C₁₀H₈I₃N₂Sb in #2 by r2SCAN+rVV10 -> shear elastic modulus 7.2 GPa, E 18.6 GPa, Poisson's coefficient ν 0.30, ρ_calc 3.03 g/cc, bulk modulus B 11.9 GPa, universal elastic anisotropy index 11
V₄FeNi₅ in #123 by r²SCAN -> shear elastic modulus 91.8 GPa, E 241 GPa, Poisson's coefficient ν 0.31, ρ_calc 7.99 g/cc, bulk modulus B 217 GPa, universal elastic anisotropy index 2.7
Sr₂PdInO₆ in #14 by r²SCAN -> shear elastic modulus 57.5 GPa, E 153 GPa, Poisson's coefficient ν 0.33, ρ_calc 6.24 g/cc, bulk modulus B 147 GPa, universal elastic anisotropy index 0.12
Sc₂Fe₂Ge₂C in #12 by r²SCAN -> shear elastic modulus 67.0 GPa, E 170 GPa, Poisson's coefficient ν 0.27, ρ_calc 5.77 g/cc, bulk modulus B 121 GPa, universal elastic anisotropy index 0.82
SrAu3In3 in Pmmn by r²SCAN -> shear elastic modulus 22.5 GPa, E 61.0 GPa, Poisson's coefficient ν 0.36, ρ_calc 10.3 g/cc, bulk modulus B 71.8 GPa, universal elastic anisotropy index 0.55
InSiAs in #44 by r2SCAN+rVV10 -> shear elastic modulus 37.6 GPa, E 95.4 GPa, Poisson's coefficient ν 0.27, ρ_calc 4.80 g/cc, bulk modulus B 68.4 GPa, universal elastic anisotropy index 0.61
Ca₄CuAuN₂ in #38 by r²SCAN -> shear elastic modulus 34.8 GPa, E 87.4 GPa, Poisson's coefficient ν 0.26, ρ_calc 4.81 g/cc, bulk modulus B 59.5 GPa, universal elastic anisotropy index 0.16
Ta₈N in #136 by r²SCAN -> shear elastic modulus 81.8 GPa, E 219 GPa, Poisson's coefficient ν 0.34, ρ_calc 16.2 g/cc, bulk modulus B 225 GPa, universal elastic anisotropy index 0.16
Y2BiSb in R-3m by r2SCAN+rVV10 -> shear elastic modulus 38.9 GPa, E 96.7 GPa, Poisson's coefficient ν 0.24, ρ_calc 6.96 g/cc, bulk modulus B 63.0 GPa, universal elastic anisotropy index 1.1
MnAu₄Zn₃ in #139 by r²SCAN -> shear elastic modulus 24.2 GPa, E 68.3 GPa, Poisson's coefficient ν 0.41, ρ_calc 13.6 g/cc, bulk modulus B 131 GPa, universal elastic anisotropy index 9.1
YMg₂Au₄Al in #166 by r²SCAN -> shear elastic modulus 35.4 GPa, E 94.4 GPa, Poisson's coefficient ν 0.33, ρ_calc 10.5 g/cc, bulk modulus B 91.6 GPa, universal elastic anisotropy index 1.0
V₂FePt₃ in #65 by r²SCAN -> shear elastic modulus 116 GPa, E 294 GPa, Poisson's coefficient ν 0.27, ρ_calc 14.5 g/cc, bulk modulus B 213 GPa, universal elastic anisotropy index 0.96
Y₃Mg₃PdPtCu in #174 by r²SCAN -> shear elastic modulus 24.2 GPa, E 65.7 GPa, Poisson's coefficient ν 0.36, ρ_calc 6.09 g/cc, bulk modulus B 75.6 GPa, universal elastic anisotropy index 0.59
B2 CsCl by r2SCAN+rVV10 -> shear elastic modulus 12.9 GPa, E 32.2 GPa, Poisson's coefficient ν 0.25, ρ_calc 4.10 g/cc, bulk modulus B 21.2 GPa, universal elastic anisotropy index 0.05 [measured: shear modulus = 10.1 GPa (298 K, Hill average of single-crystal elastic constants, ultrasonic), Young's modulus = 25 GPa (cubic, 293 K, polycrystal average from single-crystal data), Poisson's ratio = 0.27 (cubic, polycrystal, 293 K), density = 4 g/cm³, bulk modulus = 18.2 GPa (isothermal, zero pressure)]
CaAlGe₂ in #164 by r²SCAN -> shear elastic modulus 41.0 GPa, E 100 GPa, Poisson's coefficient ν 0.22, ρ_calc 4.00 g/cc, bulk modulus B 58.8 GPa, universal elastic anisotropy index 0.40
La₂Pd₆Ge in #12 by r²SCAN -> shear elastic modulus 33.3 GPa, E 91.7 GPa, Poisson's coefficient ν 0.37, ρ_calc 9.59 g/cc, bulk modulus B 122 GPa, universal elastic anisotropy index 0.51
NiZnP in #216 by r²SCAN -> shear elastic modulus 25.8 GPa, E 72.9 GPa, Poisson's coefficient ν 0.42, ρ_calc 6.39 g/cc, bulk modulus B 144 GPa, universal elastic anisotropy index 0.10
Ca2Ni6GeC in R-3m by r²SCAN -> shear elastic modulus 56.4 GPa, E 148 GPa, Poisson's coefficient ν 0.31, ρ_calc 6.18 g/cc, bulk modulus B 132 GPa, universal elastic anisotropy index 0.39
FeRh₄Pt in #123 by r²SCAN -> shear elastic modulus 126 GPa, E 323 GPa, Poisson's coefficient ν 0.29, ρ_calc 13.3 g/cc, bulk modulus B 253 GPa, universal elastic anisotropy index 0.39
AlPSe₂S₂ in #1 by r2SCAN+rVV10 -> shear elastic modulus 17.4 GPa, E 43.0 GPa, Poisson's coefficient ν 0.24, ρ_calc 3.23 g/cc, bulk modulus B 26.2 GPa, universal elastic anisotropy index 2.9
La2CoRuGe2 in P-4m2 by r²SCAN -> shear elastic modulus 37.3 GPa, E 94.2 GPa, Poisson's coefficient ν 0.26, ρ_calc 7.57 g/cc, bulk modulus B 61.7 GPa, universal elastic anisotropy index 1.8
ZrRh₂Au in #123 by r²SCAN -> shear elastic modulus 98.6 GPa, E 256 GPa, Poisson's coefficient ν 0.30, ρ_calc 12.8 g/cc, bulk modulus B 210 GPa, universal elastic anisotropy index 0.34
MgHfPdCu in #216 by r²SCAN -> shear elastic modulus 46.8 GPa, E 125 GPa, Poisson's coefficient ν 0.34, ρ_calc 9.43 g/cc, bulk modulus B 127 GPa, universal elastic anisotropy index 0.52
Sc₅PSe₅ in #12 by r²SCAN -> shear elastic modulus 52.1 GPa, E 128 GPa, Poisson's coefficient ν 0.22, ρ_calc 4.56 g/cc, bulk modulus B 76.6 GPa, universal elastic anisotropy index 0.43
Hf₂Ti₃Cu₂ in #160 by r²SCAN -> shear elastic modulus 45.5 GPa, E 122 GPa, Poisson's coefficient ν 0.34, ρ_calc 8.77 g/cc, bulk modulus B 124 GPa, universal elastic anisotropy index 0.65
Ca8In2Ga in C2/m by r²SCAN -> shear elastic modulus 19.7 GPa, E 47.7 GPa, Poisson's coefficient ν 0.21, ρ_calc 2.87 g/cc, bulk modulus B 27.2 GPa, universal elastic anisotropy index 0.61
Co₅Ir₄ in #139 by r²SCAN -> shear elastic modulus 125 GPa, E 323 GPa, Poisson's coefficient ν 0.30, ρ_calc 15.7 g/cc, bulk modulus B 267 GPa, universal elastic anisotropy index 0.99
ScIrAl₅ in #123 by r²SCAN -> shear elastic modulus 74.1 GPa, E 183 GPa, Poisson's coefficient ν 0.23, ρ_calc 5.19 g/cc, bulk modulus B 114 GPa, universal elastic anisotropy index 0.27
Ba₇Ti₂Ta₄O₂₁ in #166 by r²SCAN -> shear elastic modulus 62.8 GPa, E 162 GPa, Poisson's coefficient ν 0.29, ρ_calc 7.37 g/cc, bulk modulus B 128 GPa, universal elastic anisotropy index 1.1
C₁₆H₁₂CdCl₂N₄O₂ in #15 by r2SCAN+rVV10 -> shear elastic modulus 7.2 GPa, E 18.7 GPa, Poisson's coefficient ν 0.29, ρ_calc 2.01 g/cc, bulk modulus B 13.6 GPa, universal elastic anisotropy index 2.7
Fe2TiO4 in C2/c by r2SCAN+U -> shear elastic modulus 49.3 GPa, E 134 GPa, Poisson's coefficient ν 0.36, ρ_calc 4.74 g/cc, bulk modulus B 162 GPa, universal elastic anisotropy index 2.2 [measured: Fe2TiO4 (spinel, Fd-3m): bulk modulus = 147 GPa; Fe2TiO4 (ulvöspinel, Fd-3m): density = 4.78 g/cm³]
YRh₆Ga₅ in #65 by r²SCAN -> shear elastic modulus 53.1 GPa, E 145 GPa, Poisson's coefficient ν 0.37, ρ_calc 10.1 g/cc, bulk modulus B 184 GPa, universal elastic anisotropy index 2.6